Simulation summary

formula & space group & system & functional & remark & magnetic moment [μB per atom] & expt. \\
\hline
MnFe$_2$PtCo$_2$ & P4mm & - & DFT (PBEsol) & doubtful & 0.00 & - \\
MnFe$_6$Ge & P$\bar{6}$m2 & +3.6% strain along [11$\bar{2}$0], no Poisson relaxation & HSE06 hybrid DFT & - & 2.68 & - \\
Y2Co4Si3P & P4mm & -2% uniaxial strain along [110] & r2SCAN meta-GGA & - & 0.12 & - \\
SrFe$_2$Se$_6$ & P$\bar{3}$1m & at p = 1.5 GPa & MS0 & - & 0.40 & - \\
MnAl & P4/mmm & uniaxial strain ∥ [110]: +3% & r2SCAN meta-GGA & - & 1.33 & - \\
Sr2NiTaO6 & Fm-3m & spins alternating (111) planes & DFT (PBEsol) & - & 0.00 & - \\
Pu$_4$As$_3$P & Pm$\bar{3}$m & - & optB86b-vdW+SOC & - & 2.25 & - \\
Eu$_2$PtCuAl$_4$ & Amm2 & - & HSEsol & - & 1.82 & - \\
FeCu2 & P21/m & +1.5% shear strain between [100] and [010] & r2SCAN meta-GGA & not the ground state & 0.00 & - \\
BaFeIrO$_6$ & P312 & at p = 1.5 GPa & DFT-LDA & - & 0.12 & - \\
ScIrCoGe & F$\bar{4}$3m & - & optB88-vdW & - & 0.25 & - \\
ZnMn$_2$TiO$_6$ & R3 & (0001) in-plane biaxial strain of +1.5% & HSE06 hybrid DFT & - & 0.20 & - \\
Co & Fm$\bar{3}$m & - & DFT (PBEsol) & - & 1.62 & saturation moment per atom 1.7 μB (fcc, approximate value) \\
bcc Fe & Im-3m & +3% biaxial strain in the (110) plane & DFT-LDA & - & 2.07 & unstrained Fe (Im-3m): saturation moment per atom 2.18 μB (mean moment per iron atom) \\
SnTiH$_6$ & Fm$\bar{3}$m & - & DFT (PBEsol) & - & 0.24 & - \\
Sc3Cu4 & I4/mmm & - & DFT (PBEsol) & - & 0.09 & - \\
Ba$_2$FeTaO$_6$ & P4/mmm & (001) in-plane biaxial strain of -1.6% & r2SCAN meta-GGA & not the ground state & 0.46 & - \\
Magnéli phase V$_9$O$_{17}$ & - & (001)-plane biaxial strain: +1.5%, cell clamped out of plane & DFT-LDA & - & 0.42 & - \\
MnAlGe & Pmmn & spins parallel & DFT (PBEsol) & - & 0.57 & MnAlGe (Cu2Sb type, P4/nmm): saturation moment per atom 0.567 μB \\
Hf$_5$TaVC$_3$ & P3m1 & at p = 4.5 GPa & vdW-DF2 & - & 0.09 & - \\
DyLi$_2$Pb & Fm$\bar{3}$m & - & DFT (PBEsol) & - & 1.14 & - \\
MnIrPt$_6$ & I4/mmm & (001) in-plane biaxial strain of -1.2% & DFT (PBEsol) & - & 0.00 & - \\
Mn$_3$Rh & P$\bar{4}$m2 & +3.6% shear, axes [001] and [110] & DFT (PBEsol) & - & 0.00 & - \\
Mn2MoS2Se4 & P3m1 & - & r2SCAN meta-GGA & - & 0.67 & - \\
LaCoGe & P4/nmm & (001)-plane biaxial strain: -2.25%, cell clamped out of plane & HSE06 hybrid DFT & - & 0.14 & - \\
V$_3$Mn$_5$Co$_3$Zn & P3m1 & - & r2SCAN meta-GGA & doubtful: the cells may be in different spin or electronic states, so their differences needn't come from the stated change & 0.36 & - \\
CaAu$_3$Ni$_2$ & P6/mmm & - & vdW-DF-cx & - & 0.00 & - \\
Fe13Ni & Amm2 & - & DFT (PBEsol) & doubtful & 0.10 & - \\
A-type Pu$_2$O$_3$ & - & uniaxial strain ∥ [11$\bar{2}$0]: +3.6% & r2SCAN meta-GGA & - & 2.00 & - \\
MnRh2Ga & I4/mmm & - & r2SCAN meta-GGA & - & 1.10 & - \\
Cu$_2$MnSbS$_4$ & Fmm2 & magnetic configuration: parallel & WC & - & 0.50 & - \\
TiV$_2$NbO$_8$ & P2/m & at p = 2.5 GPa & DFT (PBEsol) & - & 0.25 & - \\